Relaxed structures from a DFT study of HfCp(NMe2)3 adsorbed on bare hexagonal La2O3(0001)

They can include metastable forms and reference structures, such as a clean host or a free molecule. Learned potentials proposed many of the starting structures, and made any amorphous part.

A slab (C11H23HfLa36N3O54), relaxed in r2SCAN+rVV10 with the first 45 atoms held:
128
Lattice="11.7859 0 0 -5.893 10.2069 0 0 0 34" pbc="T T F"
O 1.963 1.134 5
O 5.891 1.134 5
O 9.82 1.134 5
O -0.001 4.536 5
O 3.927 4.536 5
O 7.856 4.536 5
O -1.966 7.938 5
O 1.963 7.938 5
O 5.891 7.938 5
La -0.001 2.267 5.603
La 3.928 2.267 5.603
La 7.856 2.267 5.603
La -1.965 5.67 5.603
La 1.963 5.67 5.603
La 5.892 5.67 5.603
La -3.93 9.072 5.603
La -0.001 9.072 5.603
La 3.928 9.072 5.603
O 3.926 0 7.106
O 7.855 0 7.106
O 11.784 0 7.106
O 1.962 3.402 7.106
O 5.891 3.402 7.106
O 9.819 3.402 7.106
O -0.002 6.805 7.106
O 3.926 6.805 7.106
O 7.855 6.805 7.106
La 1.96 1.131 8.585
La 5.888 1.131 8.585
La 9.817 1.131 8.585
La -0.005 4.533 8.585
La 3.924 4.533 8.585
La 7.853 4.533 8.585
La -1.969 7.936 8.585
La 1.96 7.936 8.585
La 5.888 7.936 8.585
O -0.004 2.265 9.241
O 3.924 2.265 9.241
O 7.853 2.265 9.241
O -1.968 5.668 9.241
O 1.96 5.668 9.241
O 5.889 5.668 9.241
O -3.933 9.07 9.241
O -0.004 9.07 9.241
O 3.924 9.07 9.241
O 1.995 1.143 11.022
O 9.811 1.092 11.018
O 5.869 1.156 11.027
O 3.906 4.479 11.039
O -0.035 4.558 11.038
O -1.979 7.907 11.042
O 1.994 7.943 11.023
O 5.846 7.983 11.031
O 7.911 4.545 11.051
La 3.926 2.245 11.709
La -0.006 2.259 11.705
La 7.868 2.255 11.675
La -1.956 5.682 11.72
La 1.953 5.666 11.672
La 5.886 5.674 11.663
La -3.941 9.084 11.676
La 0.002 9.072 11.659
La 3.906 9.079 11.711
O 7.721 0.054 13.138
O 6.044 3.496 13.134
O 3.933 6.615 13.128
O 0.139 6.897 13.135
O 7.649 6.91 13.114
O -1.946 10.076 13.145
O 9.919 3.195 13.248
O 0.089 0.176 13.254
O 1.771 3.379 13.256
La 5.968 1.087 14.629
La 7.779 4.492 14.61
La 3.928 4.602 14.63
La 1.883 7.887 14.629
La 5.947 7.902 14.626
La -1.972 8.044 14.607
La -0.021 4.544 14.71
La 9.824 1.118 14.756
La 1.975 1.163 14.76
O -2.02 5.736 14.781
O 4.004 2.274 14.928
O 3.886 9.003 14.903
O 7.845 2.264 15.335
O 1.966 5.662 15.326
O 5.892 5.667 15.349
O -3.927 9.07 15.318
O -0.007 9.069 15.366
O -0.001 2.289 15.719
H 9.216 3.424 17.038
H -2.591 5.201 16.956
H -5.576 9.81 16.989
H 3.788 3.016 17.094
H 4.7 8.883 17.051
H 3.722 0.521 17.246
H -0.518 6.471 17.177
H 2.287 3.941 17.284
N -0.692 4.372 17.343
N 10.355 0.735 17.432
N 2.076 1.833 17.446
C -2.146 4.34 17.477
C 5.25 9.714 17.517
H 2.607 9.942 17.463
C 2.838 3.06 17.647
Hf -0.013 2.344 17.782
C -0.184 5.642 17.829
H 0.907 5.656 17.82
C 2.864 0.709 17.917
H -3.617 9.998 17.947
C 9.055 0.499 18.034
H 8.451 1.407 18.028
H -2.487 4.387 18.521
H 5.475 9.413 18.551
H 3.083 3.231 18.706
H -0.529 5.895 18.842
H 3.298 0.878 18.914
H 9.124 0.128 19.069
C -1.236 2.264 20.128
C 0.767 3.356 20.09
C -0.632 3.527 20.098
H 1.5 4.149 20.086
H -1.151 4.47 20.089
C -0.204 1.292 20.185
H 1.999 1.51 20.236
C 1.026 1.969 20.175
H 9.488 2.074 20.155
H 11.446 0.227 20.285

A slab (C11H23HfLa36N3O54), relaxed in r2SCAN+rVV10 with the first 45 atoms held:
128
Lattice="11.7859 0 0 -5.893 10.2069 0 0 0 34" pbc="T T F"
O 1.963 1.134 5
O 5.891 1.134 5
O 9.82 1.134 5
O -0.001 4.536 5
O 3.927 4.536 5
O 7.856 4.536 5
O -1.966 7.938 5
O 1.963 7.938 5
O 5.891 7.938 5
La -0.001 2.267 5.603
La 3.928 2.267 5.603
La 7.856 2.267 5.603
La -1.965 5.67 5.603
La 1.963 5.67 5.603
La 5.892 5.67 5.603
La -3.93 9.072 5.603
La -0.001 9.072 5.603
La 3.928 9.072 5.603
O 3.926 0 7.106
O 7.855 0 7.106
O 11.784 0 7.106
O 1.962 3.402 7.106
O 5.891 3.402 7.106
O 9.819 3.402 7.106
O -0.002 6.805 7.106
O 3.926 6.805 7.106
O 7.855 6.805 7.106
La 1.96 1.131 8.585
La 5.888 1.131 8.585
La 9.817 1.131 8.585
La -0.005 4.533 8.585
La 3.924 4.533 8.585
La 7.853 4.533 8.585
La -1.969 7.936 8.585
La 1.96 7.936 8.585
La 5.888 7.936 8.585
O -0.004 2.265 9.241
O 3.924 2.265 9.241
O 7.853 2.265 9.241
O -1.968 5.668 9.241
O 1.96 5.668 9.241
O 5.889 5.668 9.241
O -3.933 9.07 9.241
O -0.004 9.07 9.241
O 3.924 9.07 9.241
O 5.95 1.152 11.03
O 9.778 1.165 11.032
O 0.03 4.537 11.006
O 7.845 4.491 11.021
O 3.888 4.575 11.011
O 1.954 7.896 11.003
O 5.924 7.946 11.046
O 1.936 1.076 11.113
O -1.986 7.954 11.069
La -0.039 2.275 11.688
La 3.945 2.277 11.668
La 7.861 2.283 11.741
La -1.97 5.642 11.664
La 1.948 5.669 11.674
La 5.892 5.663 11.678
La -3.934 9.034 11.746
La 0.02 9.079 11.664
La 3.919 9.075 11.697
O 4.17 0.114 13.14
O -1.807 3.523 13.12
O 5.676 3.518 13.1
O 7.873 6.572 13.122
O 1.982 3.312 13.168
O -0.05 6.843 13.192
O 2.024 9.952 13.233
O 3.96 6.972 13.276
O 5.585 10.201 13.269
La 1.963 1.213 14.584
La 3.953 4.495 14.645
La 7.848 4.643 14.63
La -1.868 7.879 14.599
La 5.814 1.068 14.656
O 7.805 2.314 14.692
La -0.035 4.514 14.674
La 1.967 7.924 14.678
O -3.88 9.059 14.65
La 9.806 1.131 14.757
La 5.85 7.954 14.77
O 1.954 5.631 15.138
O 3.908 2.245 15.343
O 0.019 2.262 15.284
O 5.866 5.665 15.326
O -1.964 5.681 15.355
O -0.01 9.032 15.373
O 3.899 9.069 15.75
H 9.451 3.027 16.933
H -3.864 9.767 16.851
H 7.241 1.96 17.001
H 3.187 6.224 17.038
H 0.588 0.596 17.089
H -3.956 7.447 17.069
H 7.132 0.184 17.172
H 1.148 7.976 17.321
N 9.076 0.996 17.439
N 6.179 8.727 17.43
C -4.763 9.925 17.467
C 7.624 1.087 17.554
C 9.644 2.298 17.75
H 6.397 6.651 17.718
C 6.984 7.567 17.775
H -1.063 2.236 17.888
C 3.048 6.898 17.868
Hf 4.116 9.254 17.871
C 1.984 7.816 17.995
H -4.425 10.181 18.476
H 7.296 1.219 18.598
H 9.208 2.752 18.65
H -4.342 7.633 18.773
C 3.852 6.996 19.03
H 4.741 6.421 19.239
C 2.131 8.479 19.241
N 10.791 0.048 19.582
H 1.474 9.24 19.636
H 9.015 1.139 19.916
C 3.267 7.953 19.886
H 6.566 9.004 19.906
C 9.934 0.853 20.424
C 5.957 9.742 20.421
H 0.732 0.333 20.787
H 10.43 1.775 20.767
H 3.641 8.251 20.853
H 9.638 0.306 21.339
H 5.556 9.248 21.326
